Within CCSD(T)//ωB97X-D3(BJ), the gas-phase dissociative ionization e⁻ + V(NtBu)H3 → VH3⁺ (rearranged) + NtBu + 2 e⁻ (remark: not checked against measurements; a large triples correction) is found to have an Eth (thermochemical, 0 K) of 11.89 eV.
Within r2SCAN+rVV10, a surface Cu atom (bonded to 9 Cu, and to N of the adsorbate; 0.1 Å above the adsorbate-free surface's top heavy atom; one of 4 alike) beside the adsorbed product of the step N2H4 → NH2* + NH2* (N2H4 dissociates at its N-N bond) on Cu(111) (clean surface) (coverage 1.14 per nm²) (remark: the product may have lower forms) is found to have a d_min(Cu–Cu) of 2.48 Å, a maximum bond distance r_max(Cu–Cu) of 2.60 Å and a r(Cu_surf–N_ads) of 1.96 Å.
Within rev-vdW-DF2, SnSSe (S/Sn/Se, bottom to top) atop monolayer ZrSe₂, AbC BaC stacking (sites lettered from the bottom, anions in capitals, strained to a common lattice) (remark: not checked against measurements) is found to have an electrostatic potential of the top vacuum region relative to the bottom one of 173.8 mV, an interlayer shear mode of rigid layers of 14.0 cm^-1 and a rigid-layer breathing mode frequency of 30.5 cm^-1.
Within rev-vdW-DF2//r2SCAN+rVV10, the reaction OH(surface) + HF(g) → F(surface) + H2O(g) on hydroxyl-terminated MgO(111) slab with 13.1 bridging OH per nm², modified by substituting F for 3.3 OH per nm² (0.92 nm² cell) (remark: not checked against measurements) is found to have a mean differential reaction energy over the range from zero to this coverage of -0.89 eV and an average ΔE of reaction over the coverage range from 1.1 per nm² to the present coverage of -0.87 eV.
Within r2SCAN+rVV10, one He atom in glassy Y₂O₃ (remark: not checked against measurements; a learned potential made the glass; in some cells counted from a lower form of the glass) is found to have a permeation energy barrier ΔE_perm (top of the easiest pathway through the glass, with the free gas as zero), median value for 5 cells of 1.40 eV, an E_perm incl. ZPE (top of easiest path through the glass vs. free gas, median of 5 cells) of 1.49 eV, a median diffusion activation energy ED (5 cells, maximum along the most favourable pathway through the glass, measured from the most stable site) of 1.13 eV and a median ZPE-corrected diffusion barrier over 5 cells, from the most stable site to the highest point of the easiest path through the amorphous network of 1.16 eV.
Within DD-RSH-CAM, a Cu substitutional on Pb in galena (lead monosulfide) (Fm3̄m) (remark: this method missed its lab check) is found to have a most positive stable charge state of 0.00 e and a lowest stable charge state of -1 e.
Within transition-state theory on rev-vdW-DF2//r2SCAN+rVV10, the reaction O-Ti(OtBu)3* + H2O → O-Ti(OH)(OtBu)2* + tBuOH (co-reactant's ligand exchange; following O-H* + Ti(OtBu)4 → O-Ti(OtBu)3* + tBuOH; the grafted Ti is bonded to one O of the surface) on α-cristobalite SiO2(101) with 4.9 single silanols per nm² (1.63 nm² cell) (remark: r2SCAN+rVV10 missed its lab check on barriers; a higher saddle may lie on the way; the products lie above the transition state) is found to have a log10(r/s⁻¹) per free site from the gas at 1 Torr and 100 °C of 3.1, a log10(r/s⁻¹) per free site from the gas at 1 Torr and 200 °C of 2.7, a log10(r/s⁻¹) per free site from the gas at 1 Torr and 300 °C of 2.4, a log10(r/s⁻¹) per free site from the gas at 1 Torr and 400 °C of 2.3, a log10 k for the surface reaction of the adsorbed reactant (k in s⁻¹, 100 °C) of 5.2 and a log10 k for the surface reaction of the adsorbed reactant (k in s⁻¹, 200 °C) of 6.6.
Within harmonic transition-state theory on RPBE//rev-vdW-DF2, the reaction Ru(C6H6)(chd)* → Ru(C6H6)* + chd* on Al-terminated RuAl(100) precovered with 6.2 CH3 per nm² (1.61 nm² cell, chd: 1,3-cyclohexadiene) (remark: the path may rise further; only an estimate, as no saddle converged; may be too fast, as any rise to the separated fragments isn't counted; further bonds break past the saddle; the reactant is unbound in this method, so this means little) is found to have a log10 of the rate constant of the forward reaction in s⁻¹ at 200 °C of -48.7, a log10 of the rate constant of the forward reaction in s⁻¹ at 300 °C of -38.1 and a log10 of the rate constant of the forward reaction in s⁻¹ at 400 °C of -30.7.